compound  system  method  remark  base-10 logarithm of the per-site net rate in s⁻¹ at 150 °C, assuming no competing reactions  base-10 logarithm of the per-site net rate in s⁻¹ at 250 °C, assuming no competing reactions  base-10 logarithm of the per-site net rate in s⁻¹ at 350 °C, assuming no competing reactions
non-crystalline SiO2 with 4.1 surface OH groups per square nanometer  reaction Mo(CO)6 → Mo(CO)5* + CO at a full inhibitor layer of acetic acid (bound by AcOH + OH* → C2H3O2* + H2O; 3.4 per nm²), at a gas pressure of 10 Pa, in a 1.45 nm² simulation cell  transition-state theory on ωB97M-V//r2SCAN+rVV10  not checked against measurements; one patch of a glass that a learned potential made; the slab has a lower form; with estimated vibrations  -7.7  -6.3  -5.3